formula; symmetry; case; theory; remark; result
amorphous multicomponent oxide with In, Ga and Zn cations in a mole ratio of 1:4:1; -; "O atom (bonded to 1 In, 1 Ga and 1 Zn; 3.89 Å from the defect) at interstitial H (charge -1; as a hydroxyl; nearest metals Ga at 2.4 Å, Ga at 2.5 Å, Ga at 2.6 Å, Ga at 3.0 Å and In at 3.1 Å)"; r2SCAN; "such values missed their lab check; a learned potential made the glass; metals trap two of the electrons, and in HSE06 such forms are almost never as stable as charge +1"; "¹⁷O quadrupole coupling constant (C_Q) 4.86 MHz; EFG asymmetry parameter η 0.35"
SrZrO3 (perovskite, 8 f.u.) with 1 Bi-for-Sr and 1 Li-for-Sr substitutions; -; lowest-energy config. found, stress = 0, SG Pm, pseudocubic a ≤ b ≤ c, single domain, 0 K, const. strain; PBEsol; "not checked against measurements; the cell is polar, so this may be a frozen ferroelectric's response"; "ΔD/(ε0 ΔE) along c between E = ±1 MV/cm 46.9; ΔPc at 1 MV/cm (E ∥ c, stiffer sense) 3.91 μC/cm2; Wst at 1 MV/cm (along c, stiffer sense) 1.94 J/cm³; P(1 MV/cm) − P(0) along c in the softer sense 4.21 μC/cm2; stored energy density at 1 MV/cm along c (softer field polarity) 2.14 J/cm³"
wurtzite gallium nitride; No. 186; F-Mg pair (F(N)–Mg(Ga)), charge 0, spin 1/2, about C1 symmetry, nucleus: Ga with 4 N at 1.94 to 1.95 Å, 3.15 Å from the atom with the most spin; r2SCAN on HSE06 geometries; this charge is never the stable one; "⁶⁹Ga quadrupolar coupling constant CQ -3.51 MHz; site spin magnetisation (Voronoi-cell integration) 0.010 electrons"
Si-terminated PtSi(011) (axes b < a < c) precovered with 3.8 CH2CHCH2 per nm² with adsorbed atomic Cl; -; supercell area of 1.58 nm²; rev-vdW-DF2; -; "Bader charge on the adsorbate (net) -0.73 e; work function change upon adsorption, ΔΦ 0.26 eV; highest-frequency harmonic mode of the adsorbate 299 cm^-1"
Al/Ir(110) (single adatom); -; -; transition-state theory on RPBE with PBEsol's prefactor; the same calculation in r2SCAN+rVV10 missed its lab check on barriers; "single-path hopping rate in the second most favorable direction at 25 °C 4e-08 s⁻¹; single-path hopping rate in the second most favorable direction at 100 °C 0.00042 s⁻¹; single-path hopping rate in the second most favorable direction at 250 °C 16 s⁻¹; single-path hopping rate in the second most favorable direction at 400 °C 5600 s⁻¹"
the reaction HfCp2Cl2* → HfCp2Cl* + Cl* on Hf/N-terminated HfN(100); -; -; r2SCAN+rVV10//rev-vdW-DF2; this method puts whole depositions too far uphill; reaction energy relative to isolated adsorbed species, without coadsorbate interactions -1.30 eV
breaking of the silicon–nitrogen bond of Si(CH3)(NH2)2-NHSiH3, a cluster mimicking SiCN, by the F⁻ anion with the NH4⁺ cation in water; -; with 3 extra water molecules treated explicitly, 1 mol L⁻¹ preassembled etchant, via an associative pathway; ωB97M-V/SMD//B3LYP-D4; this method missed its lab check; "ΔE_elec of the adduct intermediate Int3 vs. separated reactants -42.3 kJ/mol; electronic energy of the fourth transition state (Si–N bond breaking) with respect to the isolated reactants -41.8 kJ/mol; electronic energy of the post-reaction complex with respect to the separated reactants -104.6 kJ/mol"
Mo atom inserted into amorphous Al3O3N; -; defect charge +1, EF at mid-gap, mean over cells (lowest-energy site in each); HSE06 on r2SCAN geometries; "not checked against measurements; a learned potential made the glass"; solution energy relative to a free Mo atom -2.11 eV
H atom transfer from adsorbed CH3C(C)CH2 to the Si-terminated Mo5Si3(110) surface, leaving CH3C(C)CH*; -; -; rev-vdW-DF2; not checked against measurements; reaction energy relative to isolated adsorbed species, without coadsorbate interactions 0.13 eV
gaseous GaMe(O2CH); -; name: (formato)(methyl)gallium; binary-encounter-Bethe (BEB) theory on G0W0 levels//ωB97X-D3(BJ); not checked against measurements; "Maxwellian electron-impact ionization rate coefficient at Te = 2 eV 3.5e-16 m³/s; Maxwellian electron-impact ionization rate coefficient at Te = 3 eV 2.4e-15 m³/s; Maxwellian electron-impact ionization rate coefficient at Te = 5 eV 1.5e-14 m³/s; Maxwellian electron-impact ionization rate coefficient at Te = 10 eV 7.5e-14 m³/s"
clean Sc2O3(111) surface of the bixbyite phase; -; reaction Sc(hfac)* + Hhfac(g) → Sc(hfac)2* + H* (on O) at a top Sc atom (originally bonded to 5 O), 1.67 nm² supercell; r2SCAN+rVV10; "not checked against measurements; a state may be metastable"; reaction energy of the ligand's uptake -2.04 eV
dissociation of adsorbed CH2CHCHC into adsorbed CHCHCHC and H on Rh(100); -; -; r2SCAN+rVV10//rev-vdW-DF2; not checked against measurements; reaction energy relative to isolated adsorbed species, without coadsorbate interactions -0.21 eV
gallium zinc oxide (amorphous, 5 Ga per 1 Zn); -; "Zn atom (bonded to 5 O; 3.13 Å from the defect) at interstitial H (charge +1; as a hydroxyl; nearest metals Ga at 2.4 Å, Ga at 2.4 Å, Ga at 2.6 Å, Zn at 2.7 Å and Zn at 3.1 Å)"; LAK on r2SCAN geometries; "such values missed their lab check; a learned potential made the glass"; C_Q(⁶⁷Zn) -26.7 MHz
alpha-Al2O3; R-3c; F on O's site next to Zr on Al's site, charge -1, spin 1/2, about C1 symmetry, nucleus: O with 4 Al at 1.88 to 1.98 Å, 3.3 Å from the atom with the most spin; r2SCAN on HSE06 geometries; in a test radical the isotropic part was over 25% off the all-electron value; "a_iso(¹⁷O) -45.4 MHz; anisotropic part b of the ¹⁷O hyperfine interaction (A∥ = a_iso + 2b) -5.68 MHz"
gas-phase dissociative ionization e⁻ + SiMe2Ph → SiMe2⁺ + Ph + 2 e⁻; -; -; CCSD(T)//ωB97X-D3(BJ); not checked against measurements; thermochemical threshold at 0 K 11.04 eV
copper; No. 225; Co solute atom at the (111) surface, Co substituting for an edge Cu atom of the close-packed B-type step (triangular microfacet) on unreconstructed vicinal (332), terrace width 11.7 Å, one Co per 7.6 Å of step; PBEsol; -; atomic magnetic moment of cobalt 1.6 Bohr magnetons